Computed values

At the DFT (PBEsol) level, the (1 1 0) face of Hf5Ru4Ni (#123) (4.5 Å slab) shows a surface energy per unit area of 2.15 J m-2.
At the DFT (PBEsol) level, Bi_Te in Cs2TeOF4 (#63) (substitution level 1/4) shows a net spin magnetisation per cell of 1 μB and a largest local spin magnetic moment μ_spin of 0.844 μB.
At the HSE06 hybrid DFT level, the (1 1 0) face of Li2O (lithium oxide) (#136) (9.1 Å slab) shows an ionization potential (IP) of 4.10 eV.
At the PET-OMat-S (machine-learned potential) level, Mn_Mg in orthorhombic magnesium silicon nitride (substitution level 1/8) shows a ΔE_sub of 2.14 eV.
According to EV93, the (1 1 0) face of BaScZn2 (#123) (5.0 Å slab) has a theoretical bandgap of 0.00 eV.
At the HISS level, the (11-20) face of CdInAsS (#160) (10.6 Å slab) shows a theoretical bandgap of 2.05 eV.
According to HSE06+D3(BJ), a sheet of MnRuSe2 (P-4m2) (2 layers) (remark: doubtful) has a net magnetic moment μ of 0.37 μB per atom.
At the MACE-MPA-0 (machine-learned potential) level, Cd_Au in MnPd9Au2 (#123) (substitution level 1/8) shows a ΔE_sub of -0.80 eV.
At the HSE06 hybrid DFT level, the (110) surface of Pt3Pd2 (I4/mmm) (3.9 Å film) shows a theoretical bandgap of 0.00 eV.
According to rVV10, the (10-10) face of UAu2 (#191) (4.1 Å slab) (remark: not the ground state; doubtful: it includes the strain energy of another functional's geometry) has a surface energy per unit area of 1.39 J m-2.
According to N12, W2B2C (#44) has a cell volume per atom of 9.5 Å^3/atom.
According to DFT (PBEsol), the (11-20) face of Cd2ZnS2Te (#156) (4.1 Å slab) has a surface energy per unit area of 0.20 J m-2.